H2 adsorbed on Mo(110) precovered with 3.6 Br per nm², 1.12 nm² cell by rev-vdW-DF2 (remark: this method missed its lab check on clean surfaces; it may split as it lands) -> adsorption energy difference from the bare surface (positive if weaker) 0.03 eV